At the r2SCAN level, silicon dissolved at low concentration in kagome Fe₃Sn₂ in R3̄m (remark: it replaces Sn; with a chemical potential of 0.0 eV for the replaced atom) shows an impurity solution energy relative to its pure element of -0.40 eV. At the r2SCAN level, tin dissolved at low concentration in beta1-Cu₃Al (remark: it replaces Al; with a chemical potential of -0.61 eV for the replaced atom) shows an impurity solution energy relative to its pure element of 0.58 eV. According to r2SCAN, silver dissolved at low concentration in cubic Co₂FeAl in Fm3̄m (remark: it replaces Co; with a chemical potential of -0.45 eV for the replaced atom) has an impurity solution energy relative to its pure element of 1.02 eV. According to r2SCAN, cobalt dissolved at low concentration in monoclinic Ca₂RuO₄ (dicalcium ruthenate) in P2₁/c (remark: it replaces Ru; with a chemical potential of -0.4 eV for the replaced atom) has an impurity solution energy relative to its pure element of -0.86 eV. At the r2SCAN+rVV10 level, molybdenum dissolved at low concentration in rhombohedral antimony (remark: it replaces Sb) shows an impurity solution energy relative to its pure element of 2.10 eV, a ΔH_sol at saturation of 2.18 eV, a solute-induced volume change of -18.1 Å³ per solute atom and an impurity moment μ_imp of 2.3 Bohr magnetons. At the r2SCAN level, dilute B on the Ge site (BGe) in tetragonal Ti₃Ge in I4̄ (remark: with a chemical potential of -2.01 eV for the replaced atom) shows an impurity solution energy relative to its pure element of -1.05 eV. At the r2SCAN level, aluminum dissolved at low concentration in cubic NiCu₇ in Fm3̄m (remark: it replaces Cu; with a chemical potential of 0.0 eV for the replaced atom) shows an impurity solution energy relative to its pure element of -1.11 eV. At the r2SCAN+rVV10 level, aluminum dissolved at low concentration in cubic Eu₃InO in Pm3̄m (remark: it replaces In; with a chemical potential of -1.59 eV for the replaced atom) shows an impurity solution energy relative to its pure element of -0.78 eV. At the r2SCAN level, gold dissolved at low concentration in hexagonal ThPtGa in P6̄2m (remark: it replaces Ga; with a chemical potential of -0.79 eV for the replaced atom) shows an impurity solution energy relative to its pure element of -0.65 eV. At the r2SCAN level, gallium dissolved at low concentration in L10 CoPt (remark: it replaces Co; with a chemical potential of -0.1 eV for the replaced atom) shows an impurity solution energy relative to its pure element of -1.19 eV. According to r2SCAN, a dilute B solute on Si's site in Pt2Si in I4/mmm (remark: with a chemical potential of -1.88 eV for the replaced atom) has an impurity solution energy relative to its pure element of 0.01 eV. According to r2SCAN, silver dissolved at low concentration in monoclinic Ga₂Ti₇O₆ in C2/m (remark: it replaces Ga; with a chemical potential of -0.45 eV for the replaced atom) has an impurity solution energy relative to its pure element of 1.07 eV. At the r2SCAN level, calcium dissolved at low concentration in FeSi-type cobalt monosilicide (remark: it replaces Si; with a chemical potential of -0.96 eV for the replaced atom) shows an impurity solution energy relative to its pure element of 3.14 eV. At the r2SCAN level, copper dissolved at low concentration in beta-tungsten monoboride (remark: it replaces W; with a chemical potential of -0.35 eV for the replaced atom) shows an impurity solution energy relative to its pure element of 0.97 eV. At the r2SCAN level, silicon dissolved at low concentration in tetragonal HfTiN₂ in P4/mmm (remark: it replaces Ti; with a chemical potential of -2.13 eV for the replaced atom) shows an impurity solution energy relative to its pure element of 2.17 eV. At the r2SCAN level, indium dissolved at low concentration in Chevrel-phase Mo₃S₄ (remark: it replaces S; with a chemical potential of -1.47 eV for the replaced atom) shows an impurity solution energy relative to its pure element of 0.32 eV. According to r2SCAN, a dilute Sr solute in Sc2RuAl3 in P63/mmc (remark: it replaces Sc; with a chemical potential of -0.72 eV for the replaced atom) has an impurity solution energy relative to its pure element of 1.23 eV. According to r2SCAN, a dilute Ga solute in L10 MnIr in P4/mmm (remark: it replaces Ir; with a chemical potential of -0.66 eV for the replaced atom) has an impurity solution energy relative to its pure element of -0.85 eV. At the r2SCAN level, silver dissolved at low concentration in A15 tungsten (remark: it replaces W) shows an impurity solution energy relative to its pure element of 2.22 eV, a solute-induced volume change of -0.8 Å³ per solute atom and an E_bind of the solute with its most strongly bound neighboring vacancy of 0.42 eV. At the r2SCAN level, silicon dissolved at low concentration in orthorhombic TiBi₂ in Fddd (remark: it replaces Bi; with a chemical potential of 0.0 eV for the replaced atom) shows an impurity solution energy relative to its pure element of 0.56 eV. According to r2SCAN, a dilute Ir solute in V2B3 in Cmcm (remark: it replaces V; with a chemical potential of -1.53 eV for the replaced atom) has an impurity solution energy relative to its pure element of 0.46 eV. According to r2SCAN, gold dissolved at low concentration in orthorhombic NbCoAs in Pnma (remark: it replaces As; with a chemical potential of -1.25 eV for the replaced atom) has an impurity solution energy relative to its pure element of 1.10 eV. At the r2SCAN level, copper dissolved at low concentration in cubic Ir₃Ge₇ in Im3̄m (remark: it replaces Ge; with a chemical potential of 0.0 eV for the replaced atom) shows an impurity solution energy relative to its pure element of -0.11 eV. At the r2SCAN+rVV10 level, calcium dissolved at low concentration in merenskyite (palladium ditelluride) (remark: it replaces Te; with a chemical potential of -0.3 eV for the replaced atom) shows an impurity solution energy relative to its pure element of -2.11 eV.